DFT results

DFT-r2SCAN run on diamond cubic Si (space group Fd-3m), (100) surface finished: ionization energy = 5.11 eV; vs measured: ionisation energy 5.3 eV (diamond, single crystal, (100) face, clean 2x1 reconstructed surface)
DFT-r2SCAN run on inverse perovskite Ti3InN, neutral vacancy on the nitrogen sublattice (VN) finished: change of the net moment by a vacancy = 2 μB
r²SCAN+rVV10 run on trigonal Ge2As2Te5 (space group P-3m1) finished: density = 6.31 g/cm³, cohesive energy = 2.98 eV/atom; vs measured: density 6.3 g/cm³ (trigonal, X-ray density)
DD-RSH-CAM, as a correction to r²SCAN+rVV10 run on monoclinic Zn2(BO3)(OH) (space group P21), (001) facet (remark: about 1.3 eV less on a face of like energy) finished: electron affinity by DD-RSH-CAM = 2.18 eV, ionisation energy by DD-RSH-CAM at the most stable face = 9.77 eV
the RPA on the rivals' mixture (on r²SCAN's orbitals) run on orthorhombic strontium lanthanum oxide (Sr2La2O5) (space group Cmce) finished: energy above the rivals' mixture by the RPA = 67 meV per atom
r²SCAN+rVV10, against HSE06's band edges run on orthorhombic Ag2SiSe3 (space group Cmc21), zinc on the silicon site (ZnSi) finished: defect's donor level, below the conduction-band bottom = 1.18 eV, defect's acceptor level, above the valence-band top = 0.42 eV, defect's deepest level, from the nearer band edge = 0.42 eV
band alignment in G0W0 (on r²SCAN's bands) run on Cd2Si2AsP3 (space group C2), (11-1) surface finished: ionisation energy by G0W0 = 6.08 eV, electron affinity by G0W0 = 4.08 eV, margin for making hydrogen at pH 7 by G0W0 = -0.05 eV, margin for making oxygen at pH 7 by G0W0 = 0.82 eV, limiting margin for splitting neutral water by G0W0 at the most stable face = -0.05 eV
a hydrogen-like model (on r²SCAN's band mass) run on 4H-germanium, substitutional phosphorus dopant (PGe) (remark: a hydrogen-like estimate) finished: defect's deepest level by HSE06, from the nearer band edge = 0.01 eV, P's donor level below the conduction-band bottom, by HSE06 = 0.01 eV
DFT-HSE06 run on cubic yttrium scandium oxide (Y3ScO6) (space group Ia-3) finished: calculated band gap = 5.40 eV
DFT-r2SCAN run on cubic NpNi4Pt intermetallic (space group F-43m) finished: density = 13.60 g/cm³, energy above competing phases = 41 meV/atom, cohesive energy = 5.10 eV/atom, states at Fermi level = 1.54 per eV per atom
DFT-HSE06 run on monoclinic Fe2Ge3O8 (space group C2/m) finished: largest atomic moment = 3.37 μB, magnetisation = 0.00 T, lead of parallel spins over the best other order = -2 meV per magnetic atom
DFT-r2SCAN run on zinc-blende beryllium polonide (space group F-43m) finished: formation energy = -0.13 eV/atom
DFT-r2SCAN run on cubic TmPaTc2 intermetallic (space group Fm-3m) (remark: 4f moments left out) finished: net magnetic moment = 0.00 μB/atom
DFT-r2SCAN run on monoclinic magnesium phosphide (MgP2) (space group P21/c) finished: density = 2.07 g/cm³, energy above competing phases = 64 meV/atom, cohesive energy = 3.31 eV/atom
DFT-r2SCAN run on orthorhombic erbium rhodium phosphide (ErRhP) (space group Pnma), (001) facet finished: work function = 3.94 eV
DFT-r2SCAN run on orthorhombic iron cobalt germanide (Fe14CoGe) (space group Cmmm) finished: elongation of the equilibrium shape = 1.007, flatness of the equilibrium shape = 1.04, mean surface energy of the equilibrium shape = 2.41 J/m², formation energy of a 5 nm particle = 0.168 eV per atom, sphericity of the equilibrium shape = 0.97
DFT-r2SCAN run on tetragonal Nb7Ga24Pb intermetallic (space group P4/mmm), dilute Pb impurity (remark: with the Pb on Ga) finished: heat of solution of the dopant = 1.96 eV, heat of solution of the dopant at saturation = 1.96 eV, change of volume by one atom of the dopant = 11.2 Å³, binding energy of the dopant with a vacancy = 0.66 eV
DFT-r2SCAN run on monoclinic lanthanum zinc tin oxide (La2ZnSnO6) (space group P21/c), (011) facet finished: surface energy = 1.20 J/m2
DFT-r2SCAN run on orthorhombic titanium beryllium phosphide (Ti3BeP2) (space group Pnma) finished: formation energy = -1.08 eV/atom
DFT-r2SCAN run on CaFe2O6 (space group P-31m) finished: formation energy = -1.78 eV/atom
DFT-r2SCAN run on alpha-Sr2GeN2, NSP calculation finished: calculated band gap = 0.00 eV
r²SCAN+rVV10 run on Na6O(SO4)2 (space group Fm-3m) finished: net magnetic moment = 0.00 μB/atom
r²SCAN+rVV10 run on olivine-type NaGdGeO4 finished: density = 5.34 g/cm³, energy above competing phases = -23 meV/atom, cohesive energy = 5.66 eV/atom
DFT (LDA) run on tetragonal ScRh4In3 intermetallic (space group I4/mmm) finished: shear modulus = 61 GPa, Young's modulus = 165 GPa
DFT-HSE06 run on monoclinic ruthenium tetraphosphide finished: calculated least direct gap = 1.60 eV, calculated band gap with spin-orbit coupling = 1.48 eV; vs measured: band gap 0.38 eV (r, CdP4 type, powder, 300 to 500 K, thermal gap, twice the resistivity activation energy, resistivity vs temperature)
DFT-PBEsol run on tetragonal niobium nickel palladium antimonide (Nb8Ni2PdSb4) (space group I-42m) finished: shear modulus = 70 GPa, Young's modulus = 185 GPa
DFT-HSE06 run on monoclinic silver indium molybdate (AgInMo2O8) (space group P2/c) finished: volume = 12.6 Å³/atom
r²SCAN+U run on triclinic scandium tungsten oxide (ScWO4) (space group P-1) finished: density = 6.97 g/cm³
DFT-r2SCAN run on trigonal zirconium oxide (Zr2O) (space group P312) finished: volume = 16.0 Å³/atom
HSEsol run on monoclinic Ti3GeO8 (space group P2/m) finished: net magnetic moment = 0.00 μB/atom
r²SCAN+U+rVV10 run on monoclinic lithium nickel oxide (LiNi3O4) (space group C2/m) finished: formation energy = -1.36 eV/atom
DFT-r2SCAN run on SrNi2Si (space group Pmmn), interstitial C finished: binding energy of one added C atom = -1.58 eV, volume that one added C atom takes up = 9.2 Å³, change of the cell's net moment with one C atom added = 0.00 μB